{"compound": "FeAg3F7", "space_group": "#65", "method": "PBEsol+DMFT", "remark": "not the ground state", "max. long-lived d moment (PM state) [Bohr magnetons]": 4.818, "max. instantaneous d moment [Bohr magnetons]": 4.835}
{"compound": "Rb2NiS2", "space_group": "Immm", "system": "As substituting for S, 25% As", "method": "PBEsol+DMFT", "max. long-lived d moment (PM state) [Bohr magnetons]": 0.166, "max. instantaneous d moment [Bohr magnetons]": 0.930}
{"compound": "NaFeS2O8", "space_group": "#12", "system": "neutral sulfur vacancy defect (v_S), supercell size: 36 atoms", "method": "PBEsol+DMFT", "remark": "not the ground state", "max. long-lived d moment (PM state) [Bohr magnetons]": 4.707, "max. instantaneous d moment [Bohr magnetons]": 4.736}
{"compound": "Mn2CoGe", "space_group": "#123", "method": "PBEsol+DMFT", "max. long-lived d moment (PM state) [Bohr magnetons]": 2.459, "max. instantaneous d moment [Bohr magnetons]": 2.919}
{"compound": "CaCoRuP2", "space_group": "F222", "method": "PBEsol+DMFT", "max. long-lived d moment (PM state) [Bohr magnetons]": 0.142, "max. instantaneous d moment [Bohr magnetons]": 1.418, "quasiparticle mass renormalization": 1.175}
{"compound": "Fe3PtNi4", "space_group": "#166", "method": "PBEsol+DMFT", "max. long-lived d moment (PM state) [Bohr magnetons]": 2.364, "max. instantaneous d moment [Bohr magnetons]": 2.659}
{"compound": "TiIr3O8", "space_group": "R-3", "system": "Cl substituting for O (next to 3 Ir), 1 in 16", "method": "PBEsol+DMFT", "max. long-lived d moment (PM state) [Bohr magnetons]": 0.050, "max. instantaneous d moment [Bohr magnetons]": 1.151}
{"compound": "RhSb3Se8", "space_group": "R-3m", "method": "PBEsol+DMFT", "max. long-lived d moment (PM state) [Bohr magnetons]": 0.051, "max. instantaneous d moment [Bohr magnetons]": 1.209, "quasiparticle mass renormalization": 1.012}